According to ωB97M-V//ωB97X-D3(BJ), the gas-phase dissociation ZnEt(OSiMe3) → ZnEt + OSiMe3 (remark: not checked against measurements) has a bond dissociation energy at 0 K of 4.54 eV.